Task: estimate the r2SCAN+rVV10 result for one Zn atom on free-standing monolayer h-BN with a Stone-Wales defect (where it lands from below) (remark: this method missed its lab check; the atom heals the defect).
Answer: z − z$_{mid}$, with z$_{mid}$ the mid-plane of the sheet -0.64 Å

Q: What does r2SCAN+rVV10 give for polar orthorhombic (Pca21) HfO2 with Ce on 9.38% of the cation sites (stress-free, one quasi-random Hf29Ce3O64 cell, uniform polarization reversal with the polar and spacer layers swapping roles) (remark: this method missed its lab check; another path to the same state is lower; real films switch at far lower fields)?
A: The intrinsic coercive field from max. dE/dP along the path, forward switching is 15.2 MV/cm and the intrinsic coercive field from the maximum slope of the switching path, backward is 15.2 MV/cm.

Q: What does PBE0-D3(BJ) give for the gas-phase reaction Zr(OtBu)4 → Zr(OtBu)3 + OtBu?
A: The Zr-O bond distance to the departing ligand in the reactant complex is 1.925 Å, the summed Wiberg-Mayer bond order to the departing ligand is 0.95, the relaxed bond stiffness (inverse compliance) of the bond being cleaved is 375 N/m, the net Bader charge on the leaving group in the reactant is -0.66 e and the unrelaxed electronic dissociation energy is 507 kJ mol⁻¹.

Q: What does r2SCAN-D4//ωB97X-D3(BJ) give for the gas-phase ion-pair formation e⁻ + Mo(C4H6)(CO)2 → Mo(CO)2⁻ + 1,3-C4H6⁺ + e⁻ (ligand: butadiene) (remark: not checked against measurements)?
A: The thermodynamic energy threshold E$_{thr}$ at 0 K is 10.23 eV.

Task: estimate the scalar-relativistic LDA result for a free pair of neutral silicon and titanium atoms (lowest electronic state found, relative to the separated-atom limit) (remark: not checked against measurements).
Answer: pair potential V(r) at r = 1.6 Å 1.334 eV, pair potential V(r) at r = 1.8 Å -1.888 eV and pair potential V(r) at r = 2 Å -3.116 eV

Q: What does optB88-vdW//rev-vdW-DF2 give for the formation of CH$_{3}$CCH* and H* from adsorbed CH$_{3}$CHCH on (010)-oriented ScSi with Sc/Si surface termination (Miller indices for c < a < b) (remark: not checked against measurements; the program warned about an electronic state)?
A: The ΔE$_{rxn}$ (species adsorbed separately) is 0.28 eV.

Task: estimate the PBE0-D3(BJ)//ωB97X-D3(BJ) result for the gas-phase dissociative electron attachment e⁻ + RhCp(CO)(OH2) → RhCp(OH2)⁻ (as loosely held pieces) + CO (remark: not checked against measurements).
Answer: thermodynamic energy threshold E$_{thr}$ at 0 K 1.72 eV

Task: estimate the r²SCAN result for an O atom (neighbours Ga at 1.84 Å (which has 4 O), Zn at 1.88 Å (3 O), Zn at 1.97 Å (5 O); 2.45 Å from the defect) at interstitial H (charge 0; as H on metal; nearest metals Zn at 1.7 Å, Zn at 1.7 Å, Ga at 2.8 Å, Zn at 2.8 Å and Zn at 3.1 Å) in amorphous oxide with a metal composition of In:Ga:Zn = 1:3:6 (remark: a learned potential made the glass; the structure isn't a minimum in HSE06; this form is never the stable one in HSE06).
Answer: integrated s spin density within the atom's PAW sphere 0.003 electrons and l = 1 projected spin population in the atom's PAW augmentation sphere 0.105 electrons

Q: What does rev-vdW-DF2 give for VOCl$_{3}$ on the bare copper (111) surface (not dissociated, surface concentration 1.14E14 cm-2) (remark: the same calculation in r2SCAN+rVV10 missed its lab check)?
A: The E$_{slab}$+ads − E$_{slab}$ − E$_{ads}$,free is -1.11 eV.

Task: estimate the binary-encounter-Bethe (BEB) theory on Hartree-Fock orbitals with an ωB97M-V threshold result for gaseous Cu(OH)(dmap) (name: (1-dimethylamino-2-propoxo)(hydroxo)copper) (remark: not checked against measurements; Hartree-Fock's electronic state may differ from DFT's).
Answer: σ$_{ion}$ (total, electron impact, 10 eV) 0.186 Å², σ$_{ion}$ (total, electron impact, 12 eV) 0.551 Å², σ$_{ion}$ (total, electron impact, 15 eV) 1.85 Å², σ$_{ion}$ (total, electron impact, 20 eV) 5.51 Å², σ$_{ion}$ (total, electron impact, 30 eV) 11.6 Å² and σ$_{ion}$ (total, electron impact, 50 eV) 17.6 Å²

Q: What does RPBE//rev-vdW-DF2 give for the reaction Al(CH3CH(CH2)CH3)Br* → AlBr* + CH3CH(CH2)CH3* on Al/Sc-terminated Al3Sc(111)?
A: The E$_{a}$ from the adsorbed reactant is 1.16 eV.

Q: What does transition-state theory on r2SCAN+rVV10 give for tricarbonyl(trimethylenemethane)ruthenium adsorbed on a full inhibitor layer of (dimethylamino)trimethylsilane (bound by SiMe3(NMe2) + H* → SiC3H9* + C2H7N; 2.7 per nm²) on amorphous MoO$_{3}$ with 4.1 OH/nm² (model of the native oxide on Mo) (lateral cell area 1.46 nm², under 10 Pa of gas) (remark: not checked against measurements; one patch of a glass that a learned potential made; with estimated vibrations)?
A: The base-10 logarithm of the equilibrium fractional coverage of the intact adsorbate at 250 °C, without reactions is -9.6.

Task: estimate the TASK on r2SCAN geometries result for the (111) ISF in aluminium antimonide (AlSb) [F$\bar{4}$3m] (image separation of 50 Å) (remark: not checked against measurements).
Answer: theoretical band gap of the unfaulted crystal 2.155 eV

Q: What does r²SCAN give for Si (Fd-3m) with B on 1.56% of the Si sites (7.7×10²⁰ cm⁻³) (periodic array of neutral dopants, at the undoped r2SCAN lattice, no spin-orbit coupling) (remark: not checked against measurements)?
A: The Fermi velocity relative to that of the undoped band, corrected for supercell zone folding is 1, the Fermi-surface spectral weight of the unfolded band is 99 %, the fraction of the band's weight on boron at the Fermi surface is 2.2 % and the host band weight on the substitution site before doping (at the Fermi surface) is 1.6 %.

Task: estimate the r2SCAN+rVV10 result for a C atom (in C4F5; bonded to 2 C and F) of reacted hexafluorobutadiene (split into C4F5 (on Hf and O) and F (on Hf)) on clean monoclinic HfO$_{2}$($\bar{1}$11) surface (coverage 0.76 × 10¹⁴ cm⁻²) (remark: other products may be lower).
Answer: shortest C-C bond distance 1.28 Å, length of the longest carbon–carbon bond 1.51 Å, r(C-F) 1.41 Å and perpendicular height above the outermost heavy atom of the adsorbate-free substrate 2.1 Å

Task: estimate the LAK with a full core hole on r2SCAN geometries result for an O atom (neighbours In at 2.14 Å (which has 6 O), In at 2.20 Å (5 O), In at 2.23 Å (5 O), In at 2.31 Å (5 O)) in amorphous In-Ga oxide (In:Ga = 3:1) (defect-free, quenched sample 3, 1 eV broadening, energy scale calibrated to ZnO's measured peak) (remark: not checked against measurements; a learned potential made the glass).
Answer: O K-edge σ$_{abs}$ at peak 1 of 4 1.19 Mb, oxygen K-edge photoabsorption cross section at peak 2 of 4 0.73 Mb, O K-edge XANES peak cross-section (peak 3 of 4) 0.53 Mb and σ$_{peak}$ (O K-edge, peak 4 of 4) 0.32 Mb

Task: estimate the GGA-PBEsol result for cation-deficient rocksalt Al$_{0.67}$Sc$_{0.33}$N with 12.5% Hf and 4.17% compensating vacancies on the cation sublattice (σ = 0, single SQS configuration, Al$_{24}$Sc$_{16}$Hf$_{6}$N$_{48}$) (remark: not checked against measurements).
Answer: unit-cell parameter a 4.289 Å

Task: estimate the RPBE//rev-vdW-DF2 result for B–N bond cleavage in adsorbed BN on Mo(110), leaving B* and N*.
Answer: E$_{a}$ from the adsorbed reactant 1.31 eV

Task: estimate the RPBE//r2SCAN+rVV10 result for an inhibitor layer of pivalic acid (bound by tBuCOOH → C5H9O2* + ½ H2) on bare (100) face of TiN (surface cell area 1.78 nm²) (remark: r2SCAN+rVV10 missed its lab check on layers' densities and losses; its electronic state is in doubt).
Answer: differential adsorption reaction energy per molecule, 3.4 → 3.9 molecules/nm² (negative = exothermic) 2.43 eV and differential adsorption reaction energy per molecule, 3.9 → 4.5 molecules/nm² (negative = exothermic) 3.94 eV

Task: estimate the HISS result for a Te-on-O substitution in m-zirconium(IV) oxide (4-fold Zr-coordinated O site, mean distance 2.21 Å, total magnetic moment 1 μB for q = +5 and 0 μB for q = +4, metastable configuration for q = +4) (remark: it has rearranged away from the named sites; one charge is never the lowest (negative U); an unsure charge correction; the host also self-traps holes; such barriers missed their lab check, and real ones can be far lower).
Answer: classical barrier for hole capture at charge state +4 (configuration-coordinate diagram) 0.22 eV and Marcus hole-capture barrier, q = +4 0.14 eV

Q: What does ωB97M(2) with measured sublimation enthalpies and rev-vdW-DF2's formation energy of the solid give for the reaction Ni(CH2CHCH2)Cp(g) + 13/5 Al(C2H5)3(g) → NiAl(s) + 8/5 Al(C2H5)2Cp(g) + 23/5 C2H4(g) + 33/10 H2(g) (remark: the same calculation in ωB97M-V missed its lab check)?
A: The ΔH$_{rxn}$(298 K) is 3.03 eV.

Q: What does r2SCAN ΔSCF give for a Ta-on-Al substitution in corundum (aluminum(III) oxide) (charge +2, atom: O with 3 Al at 1.89 to 2.08 Å and 1 Ta at 1.91 Å, 1.9 Å from the defect) (remark: such values missed their lab check)?
A: The change in oxygen 1s binding energy from its perfect-crystal value is 1.54 eV, the initial-state contribution to the O 1s core-level shift relative to the perfect crystal is 2.06 eV and the final-state contribution to the O 1s core-level shift relative to the perfect crystal is -0.52 eV.

Task: estimate the scalar-relativistic r2SCAN result for a free pair of neutral oxygen and rhenium atoms (lowest state found, positive when the dipole vector (− to +) points toward Re).
Answer: electric dipole moment μ(r = 1.1 Å) -2.26 D, electric dipole moment μ(r = 1.2 Å) -1.24 D, electric dipole moment μ(r = 1.3 Å) -0.36 D, electric dipole moment μ(r = 1.4 Å) 0.39 D and electric dipole moment μ(r = 1.5 Å) 1.05 D

Q: What does RPBE ΔSCF on r2SCAN+rVV10 geometries give for a surface Ni atom (bonded to 4 Si, and to C and In of the adsorbate; 0.4 Å above the adsorbate-free surface's top heavy atom) beside intact adsorbed InMe3 on bare NiSi(010), in the setting Pnma, whose b is the shortest axis (coverage 0.89 per nm²) (remark: its lab check passed, but had no case like this; the thin slab distorts; the surface is metastable, as it has a lower form; partly dissociated, with a bond stretched by over 18%; at best metastable, as a reacted form is lower)?
A: The binding energy offset of the nickel 2p3/2 photoemission peak from the substrate's own peak is -0.53 eV.